Computed values

r²SCAN+rVV10 run on Ca₂N/ML α-In₂Se₃ (tetrahedral In down) junction (remark: the sheet didn't stay whole) finished: unrelaxed work of separation = 3.10 J/m², spacing = 2.29 Å, work function of the contact = 3.63 eV, change of vacuum level on adding the sheet = 2.09 eV
r²SCAN+rVV10 with HSE06 band edges run on Dy(101̄0) on KMgF₃(100) (remark: this method failed a lab check: a barrier's change between two metals on one substrate; 4f levels left out) finished: electron barrier = 2.70 eV, hole barrier = 7.10 eV
LDA run on PaNi2OsBe2 (Cmmm), (041) surface, no spin finished: surface energy = 2.6 J/m2
r²SCAN+rVV10 with HSE06 band edges run on GaGeTe/SbI₃ van der Waals heterostructure finished: electron barrier from the lower sheet into the upper = 0.291 eV
r2SCAN run on orthorhombic Al₃La₃Zn₂ (Cmcm) finished: volume = 25 Å³/atom
HSE06 + spin-orbit coupling run on Si0.25Ge0.75/Si0.09375Ge0.90625 on Si0.25Ge0.75(110) finished: electron barrier from the first layer into the second = -0.00748 eV, hole barrier from the first layer into the second = -0.164 eV, calculated first layer's gap = 0.943 eV, calculated second layer's gap = 0.771 eV
r²SCAN+rVV10 run on LiBr(100) grown on CuGaSe₂(110), coincidence cell 2 finished: work of separation = 0.281 J/m², shortest distance across = 2.62 Å, interface dipole = -0.502 eV
HSE06 + spin-orbit coupling run on InAs–In₀.₁₂₅Al₀.₇₅Ga₀.₁₂₅As₀.₃₇₅Sb₀.₆₂₅ heterointerface, pseudomorphic on InP(001) finished: electron barrier from the first layer into the second = 1.14 eV, hole barrier from the first layer into the second = -0.126 eV, calculated first layer's gap = 0.319 eV, calculated second layer's gap = 1.34 eV
r2SCAN run on orthorhombic PZr₃ (Pnma) finished: bulk modulus = 125 GPa
HSE06 + spin-orbit coupling run on In₀.₃₇₅Ga₀.₆₂₅As₀.₈₇₅Sb₀.₁₂₅–Al₀.₇₅Ga₀.₂₅As₀.₃₇₅Sb₀.₆₂₅ heterointerface, pseudomorphic on InP(001) finished: electron barrier from the first layer into the second = 0.933 eV, hole barrier from the first layer into the second = -0.0255 eV, calculated first layer's gap = 0.502 eV, calculated second layer's gap = 1.41 eV
r²SCAN+rVV10 run on bilayer In2Te5 (group 15) finished: normal stiffness = 39.2 GPa/nm, shear stiffness = 11.1 GPa/nm, gap between the layers' outermost nuclei = 2.65 Å
r²SCAN+rVV10 run on WN(101̄2) grown on Ge(100) (remark: this method failed a lab check: work of separation) finished: work of separation = 2.70 J/m²
r²SCAN+rVV10 run on P42/mnm TiO2(100) on P42/mnm MnO2(100) finished: work of separation = 3.00 J/m², shortest distance across = 1.89 Å, interface dipole = -0.189 eV
r²SCAN+rVV10 run on BaSnO₃(100) grown on Ba₂SnO₄(001) finished: work of separation = 2.89 J/m², shortest distance across = 2.05 Å, interface dipole = 1.95 eV
r²SCAN+rVV10 with HSE06 band edges run on Fe(110) on GeO2(110) (rutile structure) finished: electron barrier = 0.806 eV
r²SCAN+rVV10 run on Mo(111)/ML SnSe junction (remark: the sheet didn't stay whole) finished: unrelaxed work of separation = 3.95 J/m², spacing = 1.63 Å, work function of the contact = 4.10 eV, change of vacuum level on adding the sheet = 0.500 eV
r²SCAN+rVV10 run on MgSiN₂(010) grown on hexagonal GaN(112̄0), coincidence cell 2 finished: work of separation = 4.12 J/m², shortest distance across = 1.79 Å, interface dipole = -0.781 eV
r²SCAN+rVV10 with HSE06 band edges run on YN(100)/ScAlN₂(110) [wurtzite (10-10)] junction, coincidence cell 3 finished: valence offset (film less substrate) = 1.30 eV, conduction offset (film less substrate) = -1.85 eV
r²SCAN+rVV10 run on BaF₂(111) grown on PbI₂(0001) [4H polytype] finished: work of separation = 0.274 J/m², shortest distance across = 3.59 Å, interface dipole = -0.169 eV
r²SCAN+rVV10 with HSE06 band edges run on BeO(101̄0)/Si(100) junction finished: valence offset (film less substrate) = -4.73 eV, conduction offset (film less substrate) = 3.74 eV
r2SCAN run on FeB-type hafnium monosilicide (Pnma) finished: net moment = 0.0 μB/atom
r²SCAN+rVV10 run on stack of two TaCo₂Te₂ monolayers (remark: this method failed a lab check: work of separation) finished: work of separation = 0.377 J/m²
r²SCAN+rVV10 run on NaBr(110) grown on AgYTe₂(001), coincidence cell 2 finished: work of separation = 0.427 J/m², shortest distance across = 2.90 Å, interface dipole = -1.52 eV
r²SCAN+rVV10 run on cubic TaN(100) grown on Li₂O(111) finished: shortest distance across = 1.95 Å, interface dipole = 1.82 eV
r²SCAN+rVV10 run on MgF₂(101) grown on LaBr₃(101̄0) finished: work of separation = 0.458 J/m², shortest distance across = 2.56 Å, interface dipole = -0.401 eV
r²SCAN+rVV10 run on Co₂FeSi(111) grown on CdF₂(111) (remark: this method failed a lab check: work of separation) finished: work of separation = 1.58 J/m²
r²SCAN+rVV10 with HSE06 band edges run on Ag(111) on cubic ZnS(111)A (remark: this method failed a lab check: a barrier's change between two metals on one substrate) finished: electron barrier = 1.67 eV, hole barrier = 1.74 eV; vs expt.: Ag on ZnS: Schottky barrier for electrons 1.65 eV (300 K)
r2SCAN run on orthorhombic C₉CoKNi₂ThY₃ (Pmn2₁) finished: shear modulus = 45 GPa, Young's modulus = 117 GPa
r²SCAN+rVV10 run on NaBr(100) grown on As₂Te₃(100) finished: work of separation = 0.182 J/m², shortest distance across = 3.23 Å, interface dipole = -0.0440 eV
r2SCAN run on a-HfSiO₄–Al₃Ba interface (remark: a learned potential made the glass) finished: work function of the parted electrode = 2.24 eV, unrelaxed work of separation = 1.50 J/m²
r²SCAN+rVV10 run on Pna21 ZnSiN2(100) on P63mc GaN(10-10) finished: work of separation = 4.01 J/m², shortest distance across = 1.78 Å, interface dipole = 0.0704 eV
r2SCAN run on hexagonal NiPW (P6̄2m) (remark: the crystal is unstable) finished: energy given off on taking up solid Al = 1.87 eV per Al atom